1. Ca2O8Ru3 (space group C2/m): r2SCAN (remark: doubtful: the run may have ended in a false, metastable or unconverged electronic or spin state) minimum optical phonon frequency ω_min at the Γ point (imaginary modes negative) -839.9 cm⁻¹
2. Nb3Ru4Zn (space group R-3m): PET-OMat-S (machine-learned potential) minimum optical phonon frequency ω_min at the Γ point (imaginary modes negative) 113.2 cm⁻¹
3. PtTaW2 (space group Fm-3m): PET-OMat-S (machine-learned potential) minimum optical phonon frequency ω_min at the Γ point (imaginary modes negative) 75.25 cm⁻¹
4. AlNaSe4Zn2 (space group I-42m): r2SCAN minimum optical phonon frequency ω_min at the Γ point (imaginary modes negative) 61.58 cm⁻¹
5. FeMnPtTi (space group F-43m): PBEsol minimum optical phonon frequency ω_min at the Γ point (imaginary modes negative) 178.9 cm⁻¹
6. ordered Li3As0.5Sb0.5 (space group P-6m2): LDA minimum optical phonon frequency ω_min at the Γ point (imaginary modes negative) 68.80 cm⁻¹, mean electronic dielectric constant ε_∞ 7.851, n_avg (long-wavelength limit, mean over directions) 2.802
7. C8H9N3O2Se2 (space group P-1): rVV10 minimum optical phonon frequency ω_min at the Γ point (imaginary modes negative) 36.09 cm⁻¹
8. ordered Sn0.5Ge0.5O2 (space group Cmmm): r2SCAN minimum optical phonon frequency ω_min at the Γ point (imaginary modes negative) 133.2 cm⁻¹
9. Mn2Sb3 (space group R-3c): PBEsol minimum optical phonon frequency ω_min at the Γ point (imaginary modes negative) 71.61 cm⁻¹
10. Sr6FeCoC8 (space group P-1): PET-OMat-S (machine-learned potential) minimum optical phonon frequency ω_min at the Γ point (imaginary modes negative) 45.46 cm⁻¹
11. Co2Pd5Ni5 (space group C2/m): EAM (force field) minimum optical phonon frequency ω_min at the Γ point (imaginary modes negative) 103.3 cm⁻¹
12. Sc2InTe (space group R-3m): PBEsol minimum optical phonon frequency ω_min at the Γ point (imaginary modes negative) 102.7 cm⁻¹
13. Al4CuIr2 (space group R-3m): SevenNet-0 (machine-learned potential) minimum optical phonon frequency ω_min at the Γ point (imaginary modes negative) 62.29 cm⁻¹
14. MoTa8 (space group I4/mmm): r2SCAN minimum optical phonon frequency ω_min at the Γ point (imaginary modes negative) 77.33 cm⁻¹
15. CuO2Pd (space group R-3m): PET-OMat-S (machine-learned potential) minimum optical phonon frequency ω_min at the Γ point (imaginary modes negative) 141.4 cm⁻¹
16. CuO3Y (space group R-3c): SevenNet-l3i5 (machine-learned potential) minimum optical phonon frequency ω_min at the Γ point (imaginary modes negative) -83.61 cm⁻¹
17. Co4GeIr2PtSi4 (space group I4mm): MACE-MPA-0 (machine-learned potential) minimum optical phonon frequency ω_min at the Γ point (imaginary modes negative) 47.31 cm⁻¹
18. GaPt6Ta (space group P4/mmm): PET-OMat-S (machine-learned potential) minimum optical phonon frequency ω_min at the Γ point (imaginary modes negative) 72.85 cm⁻¹
19. BaO4Ru (space group I41/a): SevenNet-0 (machine-learned potential) (remark: not the ground state) minimum optical phonon frequency ω_min at the Γ point (imaginary modes negative) 57.74 cm⁻¹
20. CoGa4Pd3Sr2 (space group P-4m2): PET-OMat-S (machine-learned potential) (remark: doubtful: it relaxed to a cell whose proportions differ from the given one's by over 8%) minimum optical phonon frequency ω_min at the Γ point (imaginary modes negative) 60.68 cm⁻¹
21. Ag2In2STe3 (space group C2): PBEsol minimum optical phonon frequency ω_min at the Γ point (imaginary modes negative) 29.47 cm⁻¹
22. Au2LaSi2 (space group P4/nmm): PBEsol minimum optical phonon frequency ω_min at the Γ point (imaginary modes negative) 52.12 cm⁻¹
23. Cd6SSeTe4 (space group Cm): Stillinger-Weber (force field) minimum optical phonon frequency ω_min at the Γ point (imaginary modes negative) 35.15 cm⁻¹
24. CaLaSe2 (space group P4/mmm): PBEsol+SOC minimum optical phonon frequency ω_min at the Γ point (imaginary modes negative) 79.11 cm⁻¹
25. HfPt2S6 (space group P-31m): LDA minimum optical phonon frequency ω_min at the Γ point (imaginary modes negative) -77.20 cm⁻¹
26. carbon dioxide-III: rVV10 minimum optical phonon frequency ω_min at the Γ point (imaginary modes negative) 56.45 cm⁻¹
27. Nb2Rh (space group Fmmm): HSE06 minimum optical phonon frequency ω_min at the Γ point (imaginary modes negative) 102.2 cm⁻¹
28. Pt5Si2Y2 (space group P4/mmm): PET-OMat-S (machine-learned potential) minimum optical phonon frequency ω_min at the Γ point (imaginary modes negative) 67.54 cm⁻¹
29. Al4HgP4Te (space group R3m): MACE-MPA-0 (machine-learned potential) minimum optical phonon frequency ω_min at the Γ point (imaginary modes negative) 24.30 cm⁻¹
30. FeCo2Ni2 (space group R3m): MEAM (force field) minimum optical phonon frequency ω_min at the Γ point (imaginary modes negative) 85.12 cm⁻¹
31. CaIr2Sn7 (space group I4/mmm): PET-OMat-S (machine-learned potential) minimum optical phonon frequency ω_min at the Γ point (imaginary modes negative) 42.52 cm⁻¹
32. KVS2 (space group R3m): PET-OMat-S (machine-learned potential) minimum optical phonon frequency ω_min at the Γ point (imaginary modes negative) 106.9 cm⁻¹